| crystal | system | functional | remark | NH$_2$ dissociation energy to the free NH$_2$ radical, Fermi level at the conduction-band edge of Al$_{0.25}$Ga$_{0.75}$N [eV] |
|---|---|---|---|---|
| a Ga dangling bond (backed by three N) with added NH2 near the interface of Si3N4 on the polar faces of Al0.25Ga0.75N | 0.6 Å into the Al0.25Ga0.75N from interface 1, the metal face, (0001), of Al0.25Ga0.75N against Si3N4 | hybrid DFT (HSE06) | one site in one model; the defect moves or rebonds away from this site; the site was built around H, so may be tight; a lower structure may be missing; the passivant also bonds to other atoms; its depth differs with its charge; not checked against measurements | 3.28 |